{"formula": "H-free amorphous silicon oxycarbide (9% C) with one extra Co atom", "case": "charge +2, Fermi level at mid-gap, mean over cells' lowest sites", "xc": "r2SCAN+rVV10 on r2SCAN geometries", "remark": "not checked against measurements; the glass is a bond-switching model", "E_sol (ref. bulk Co) [eV]": 3.86, "solution energy referenced to the isolated Co atom [eV]": -1.03}
{"formula": "free-standing (-111) slab of monoclinic (P21/c) ZrO2 with 6 cation layers", "case": "bare, doped with 1 La for Zr and 1 F for O per 44 Å² cell, dopants in the second cation layer", "xc": "r2SCAN+rVV10", "remark": "not checked against measurements", "average bond-vector distortion on doping, cation layer 1 counted from the dopant side [Å]": 0.10, "average bond-vector distortion on doping, cation layer 2 counted from the dopant side [Å]": 0.25, "average bond-vector distortion on doping, cation layer 3 counted from the dopant side [Å]": 0.10, "average bond-vector distortion on doping, cation layer 4 counted from the dopant side [Å]": 0.03, "average bond-vector distortion on doping, cation layer 5 counted from the dopant side [Å]": 0.01, "average bond-vector distortion on doping, cation layer 6 counted from the dopant side [Å]": 0.01}
{"formula": "GaSb", "sg": "No. 216", "case": "in biaxial tension in (111), equal strains in the plane, free along its normal", "xc": "RPBE", "in-plane Cauchy stress (σ_1 + σ_2)/2 under 0.8% biaxial strain [GPa]": 0.73, "in-plane Cauchy stress (σ_1 + σ_2)/2 under 2% biaxial strain [GPa]": 1.74, "in-plane Cauchy stress (σ_1 + σ_2)/2 under 4% biaxial strain [GPa]": 3.18, "in-plane Cauchy stress (σ_1 + σ_2)/2 under 6% biaxial strain [GPa]": 4.31, "in-plane Cauchy stress (σ_1 + σ_2)/2 under 8% biaxial strain [GPa]": 5.18, "in-plane Cauchy stress (σ_1 + σ_2)/2 under 10% biaxial strain [GPa]": 5.85}
{"formula": "ZrSiO4", "sg": "No. 141", "case": "(V(O)–Al(Si)) defect complex, charge 0, spin 1/2, about Cs symmetry, nucleus: Zr with 7 O at 2.07 to 2.25 Å, 3.69 Å from the atom with the most spin", "xc": "HSE06", "⁹¹Zr nuclear quadrupole coupling constant (NQCC) [MHz]": -45.1, "EFG asymmetry parameter η": 0.27, "net spin within the atom's Voronoi cell [electrons]": 0.173, "atomic s spin population ρ_s (PAW sphere) [electrons]": 0.012, "p-projected spin magnetization within the atom's PAW sphere [electrons]": 0.005, "d-orbital spin population in the atom's PAW sphere [electrons]": 0.060}
{"formula": "rutile GeO2:H (P42/mnm) with H_O on 1.04% of O sites, 7.5×10²⁰ cm⁻³", "case": "periodic array of neutral dopants, at the undoped r2SCAN lattice, no spin-orbit coupling", "xc": "TASK on r2SCAN geometries", "remark": "not checked against measurements; the mass is rough, as the band is strongly mixed", "band velocity at the Fermi surface normalized to the undoped band's (corrected for the dopant array's band folding)": 0.60}
{"formula": "wurtzite Al0.67Sc0.33N(0001) capacitor with Ru(0001) electrodes under short-circuit boundary conditions", "case": "8 cation planes thick, ordered alloy with zigzag chains of the rarer cation, hcp Ru strained to fit the film, abrupt single-domain model, with 2/3 N added for each outermost cation at its top interface, polarized toward the top interface, planes counted from the interface that the polarization points away from", "xc": "r2SCAN+rVV10", "remark": "not checked against measurements", "DOS(E_F) of cation plane 7 [per eV per cation]": 0.0025, "DOS(E_F) of cation plane 8 [per eV per cation]": 0.018}
{"formula": "reactant complex of the gas-phase ligand exchange Mo(CH2CHCH2)Cp(CO)2 + Al(C2H5)3 → Mo(C2H5)Cp(CO)2 + Al(CH2CHCH2)(C2H5)2", "case": "singlet", "xc": "ωB97X-D3(BJ)", "r(Al–C) for the bond made in the reaction [Å]": 2.58, "Mayer bond order of the new Al–C bond made by the reaction": 0.32}
{"formula": "single-layer MoSe2 stacked on polar single-layer CuBiP2Se6", "case": "2×2 on 1×1 cells, the polar layer strained to fit, the polar layer's dipole away from MoSe2, which lies on its side without the Cu", "xc": "optB86b-vdW", "remark": "not checked against measurements; sensitive to the choice of valence shells", "interlayer binding energy [meV/Å^2]": 20.12, "van der Waals gap (distance between facing atomic planes) [Å]": 3.360}
{"formula": "amorphous In-Ga-O with In:Ga = 1:1", "case": "O atom (neighbours Ga at 1.86 Å (which has 4 O), Ga at 1.90 Å (5 O), In at 2.10 Å (6 O)), defect-free, quenched sample 7", "xc": "r2SCAN ΔSCF", "remark": "not checked against measurements; a learned potential made the glass", "oxygen 1s core-level binding energy minus its mean value in the film without defects [eV]": -0.20}
{"formula": "pristine Nb(110)", "case": "ordered monolayer of the carboxylic acid C5H10O2 (R-COOH → RCOO* + ½ H2, R = butyl), 3.72 molecules per nm², 2 per cell", "xc": "rev-vdW-DF2", "remark": "not checked against measurements; a carboxylate has bent over, and binds through its carbon too", "monolayer formation energy per molecule from the uncoated substrate and the vapor (negative values favorable) [eV]": -3.49, "ΔE_rxn per unit area (vs uncoated surface + gas, negative if exothermic) [eV/nm²]": -13.0}
{"formula": "c-Si", "case": "(Se(Si)–Au(Si)) defect complex, net spin 2 μB at charge +1 and 1 μB at charge 0", "xc": "DD-r2SCAN", "remark": "the spin is unsure; from an extrapolated curve; such barriers missed their lab check, and real ones can be far lower", "classical electron capture barrier at charge +1 from the configuration coordinate diagram [eV]": 0.45, "classical thermal barrier for hole capture from the 1D configuration-coordinate model, starting charge state 0 [eV]": 0.22}
{"formula": "Cu", "sg": "No. 225", "case": "step kink (step edge ∥ [1-10]) on the (110) surface, unreconstructed, from the vicinal (10 11 -2) surface with kinks 10.1 Å apart and terraces 9.4 Å wide", "xc": "PBEsol", "reduction in kink energy due to relaxation [meV]": 20, "additional missing neighbours per kink compared with the unkinked step (within 3.03 Å)": 1}
{"formula": "cleavage of bromine from surface-bound SiBrI2, with SiI2 and Br both staying adsorbed, on Mo5Si3(110) terminated by silicon", "xc": "harmonic transition-state theory on optB88-vdW//rev-vdW-DF2", "remark": "the same calculation in rev-vdW-DF2 missed its lab check on barriers; further bonds break past the saddle", "decadic logarithm of the forward rate coefficient in s⁻¹ at 200 °C": 11.5, "decadic logarithm of the forward rate coefficient in s⁻¹ at 300 °C": 11.7, "decadic logarithm of the forward rate coefficient in s⁻¹ at 400 °C": 11.9, "base-10 logarithm of the per-site reverse rate constant in s⁻¹ at 300 °C and unit coverages": 4.2}
{"formula": "bare bixbyite Y2O3(111)", "case": "recoil ejection of O from the surface, kick along the outward normal to the O atom, which has 4 O-Y bonds to the surface and lies 1.36 Å below the highest atom, 1.94 nm² cell at 0 K", "xc": "HSE06 on r2SCAN geometries", "remark": "not checked against measurements", "energy to remove a neutral O atom to infinity without relaxation [eV]": 9.12}
{"formula": "2H-AlN", "case": "(Sc(Al)–Hf(Al)) defect complex, charge 0, spin 1/2, about C1 symmetry, nucleus: N with 3 Al at 1.87 to 1.90 Å and 1 Hf at 2.09 Å, 4.88 Å from the atom with the most spin", "xc": "r2SCAN on HSE06 geometries", "¹⁴N nuclear quadrupole coupling constant [MHz]": -0.90, "net spin within the atom's Voronoi cell [electrons]": 0.032}
{"formula": "fluorinated α-Al2O3(0001) with 10.2 F/nm²", "case": "ligand transfer F* + BCl3 → Cl* + BFCl2, which hands Cl to a top Al atom (originally bonded to 2 O and 2 F), 1.37 nm² cell", "xc": "transition-state theory on ωB97M-V//r2SCAN+rVV10", "remark": "r2SCAN+rVV10 missed its lab check on barriers; a lower path may exist; the starting site has a lower form", "log10 of the pseudo-first-order rate constant in s⁻¹ per free site, from the gas at 1 Torr and 350 °C": 4.3, "log10 of the surface reaction rate constant in s⁻¹ at 150 °C, from the adsorbed state": 12.0}
{"formula": "rutile GeO2", "sg": "P42/mnm", "case": "Tc on Ge's site, in its lowest form at each charge", "xc": "r2SCAN", "remark": "the supercell may bias an open shell's anisotropy; not checked against measurements", "linear strain dependence of the formation energy under in-plane biaxial tension on (001), defect charge +2, Fermi level pinned at the valence band edge [meV/%]": -74, "dE_f/dε (uniaxial stress ∥ [100], tensile ε > 0, q = +2, E_F = E_VBM) [meV/%]": -19}
{"formula": "α-quartz SiO2", "sg": "No. 154", "case": "(Sn(Si)–Al(Si)) defect complex, charge 0, spin 1/2, about C1 symmetry, nucleus: O with 1 Al at 1.82 Å and 1 Sn at 1.98 Å, with the most spin", "xc": "DD-PBE0 on HSE06 geometries", "remark": "HSE06, which gave the structure, may spread the hole too far", "Fermi contact hyperfine coupling a_iso of ¹⁷O [MHz]": -57.5, "¹⁷O anisotropic hfi parameter (A∥ − a)/2 [MHz]": -131, "C_Q(¹⁷O) [MHz]": -13.9, "net spin within the atom's Voronoi cell [electrons]": 0.889}
{"formula": "Zn substituting for Al near the a-Al2O3/a-InGa3Zn2O8 interface", "case": "0.2 Å into the amorphous Al2O3 from interface 2, at a site bonded to 4 O", "xc": "HSE06", "remark": "one site in one model; shallow levels aren't counted", "equilibrium charge state for E_F = E_VBM of a-InGa3Zn2O8 [e]": 1, "stable charge state at the CBM of amorphous InGa3Zn2O8 [e]": -1}
{"formula": "amorphous GaF3", "case": "reaction Ga(C2H5)3* → Ga vacancy + Ga(C2H5)3(g) at a top Ga atom (originally bonded to 5 F), 1.39 nm² cell", "xc": "RPBE//r2SCAN+rVV10", "remark": "not checked against measurements; a state may be metastable; one site of one small amorphous model", "etch product desorption energy [eV]": 1.23}
{"formula": "Al(CH3CH(CH2)CH3)2(MeCp) adsorbed on Al-terminated D023-ZrAl3(110)", "xc": "rev-vdW-DF2", "d_min(Al_ads-Al_surf) [Å]": 2.83, "d_min(Al–Zr), adsorbate Al to surface Zr [Å]": 3.12, "max. Al-C bond length (adsorbate) [Å]": 2.14, "longest C-C bond length in the adsorbate [Å]": 1.55}
{"formula": "isolated Ni adatom on Ru(0001) under 3% biaxial compressive strain", "xc": "r2SCAN+rVV10", "remark": "this method missed its lab check on metal adatoms", "energy change on adsorbing an isolated atom on the surface (negative if bound) [eV]": -3.946}
{"formula": "wurtzite GaN", "case": "Ta(Ga), charge +1, spin 1/2, about Cs symmetry, nucleus: Ga with 4 N at 1.93 to 1.97 Å, 3.19 Å from the atom with the most spin", "xc": "PBEsol on HSE06 geometries", "remark": "the isotropic part lacks core polarization", "gallium-69 contact hyperfine constant [MHz]": 210, "⁶⁹Ga anisotropic hyperfine parameter b (A∥ = a + 2b) [MHz]": 3.34}
{"formula": "polar orthorhombic (Pca21) ZrO2 with Zn on 3.12% of the cation sites and compensating vacancies on 1.56% of the O sites", "case": "(111) film at -2% biaxial strain, one quasi-random Zr31ZnO63 cell, uniform polarization reversal with oxygen crossing the cation planes, through Pbcm", "xc": "HSE06 on r2SCAN+rVV10 geometries", "computed band gap E_g (at the transition state) [eV]": 4.8}
{"formula": "gaseous InH(OH)", "case": "name: hydrido(hydroxo)indium", "xc": "binary-encounter-Bethe (BEB) theory on G0W0 levels//ωB97X-D3(BJ)", "remark": "not checked against measurements", "electron-impact TICS at 70 eV [Å²]": 7.07, "electron-impact TICS at 100 eV [Å²]": 7.04, "electron-impact TICS at 200 eV [Å²]": 5.92, "electron-impact TICS at 500 eV [Å²]": 3.71, "electron-impact TICS at 1000 eV [Å²]": 2.32}
{"formula": "(110) surface of tungsten carrying 0.9 Cl per nm² on the terrace", "case": "etch step *WCl2 + *Cl → WCl3(g) (the W is an adatom, and takes Cl from the terrace), 1.13 nm² cell", "xc": "RPBE//r2SCAN+rVV10", "remark": "not checked against measurements", "ΔE_rxn (to adsorbed products) [eV]": 0.63}
{"formula": "otherwise Cl-terminated Ge(001)-(2×1)", "case": "reaction SnCl4(g) → SnCl3* + Cl* (dissociative adsorption) at the two atoms of one dimer (bare Ge and bare Ge), 2.56 nm² cell", "xc": "r2SCAN+rVV10", "remark": "not checked against measurements", "binding energy before reaction (negative if bound) [eV]": -0.71, "energy change on going from the separated reactants to the product [eV]": -1.87}
{"formula": "strontium and niobium co-doped tetragonal-phase ZrO2 (P42/nmc), at 6.25% and 12.5% of cation sites, respectively", "case": "stress-free, one quasi-random Zr26Nb4Sr2O64 cell", "xc": "LDA", "remark": "the same calculation in r2SCAN+rVV10 missed its lab check; linear only in small fields", "mean static dielectric constant at fixed strain": 45.8, "smallest principal component of the clamped static dielectric tensor": 23.7, "intermediate principal static dielectric constant at constant strain": 54.4, "maximum principal value of the clamped static dielectric tensor (constant strain)": 59.2}
{"formula": "Li on Ti's site in amorphous Ti42Si8N50", "case": "mean over sites", "xc": "r2SCAN", "remark": "not checked against measurements; a learned potential made the glass", "substitutional formation energy referenced to bulk Li and bulk Ti [eV]": 0.95}
{"formula": "bare wurtzite ZnO(10-10) surface", "case": "C atom (in C9H17N2Zr; bonded to H, 2 C and Zr; one of 5 alike) of the adsorbed product of the step ZrCp(NMe2)3 → Zr(C5H5)(NMe2)2* + NMe2*, coverage 0.75 per nm²", "xc": "r2SCAN on r2SCAN+rVV10 geometries", "remark": "the product may have lower forms", "ground-state Bader charge of C [e]": -0.12, "Bader charge of C with the core hole (hole charge included) [e]": -1.29, "change in adsorbate Bader electron population from the ground state to the core-hole state (overestimates electron transfer)": 0.21, "range (max − min) of C 1s shifts over like atoms in the initial-state approximation [eV]": 0.11}
{"formula": "amorphous In-Ga-Zn-O (In:Ga:Zn = 2:1:1)", "case": "Ga atom (bonded to 4 O; to 5 O without the defect; 2.50 Å from the defect) at an O vacancy (charge +2; the missing O was bonded to 2 In and 1 Ga; nearest metals In at 2.0 Å, In at 2.3 Å, Ga at 2.5 Å, In at 3.1 Å and In at 3.4 Å)", "xc": "HSE06 on r2SCAN geometries", "remark": "such values missed their lab check; a learned potential made the glass; includes a lasting rearrangement of the glass", "⁷¹Ga NMR quadrupolar coupling parameter C_Q [MHz]": -16.7}
{"formula": "ordered Hf0.5Zr0.5O2", "sg": "No. 7", "case": "(Sc(Hf)–Ga(Hf)) defect complex, polar orthorhombic phase, Hf and Zr in alternate (001) planes, charge -1, spin 1/2, about C1 symmetry, nucleus: Hf with 7 O at 2.03 to 2.26 Å, 3.75 Å from the atom with the most spin", "xc": "r2SCAN on HSE06 geometries", "remark": "this charge is never the stable one; the isotropic part lacks core polarization", "Hf-177 isotropic HFCC [MHz]": -4.93, "¹⁷⁷Hf anisotropic hyperfine parameter b (A∥ = a + 2b) [MHz]": 0.10}